Simulation summary

When hexagonal Mn₃Ge (P6₃/mmc) (at T = 300 K) is calculated with DFT (r2SCAN), the wavenumber below which vibrational modes carry 50% of the heat current is 132 1/cm and the wavenumber below which vibrational modes carry 90% of the heat current is 199 1/cm.